{"formula": "La4AsN2Te2", "sg": "C2/m, #12", "xc": "r²SCAN+rVV10", "hole mass (at 5° from the normal to the ab plane) [m_e]": 2.4, "hole mass (along b) [m_e]": 6.5, "hole mass (at 5° from a) [m_e]": 6.9}
{"formula": "CoCrY2Si2C", "sg": "Cm, #8", "xc": "r²SCAN", "formation energy [eV per atom]": -0.63}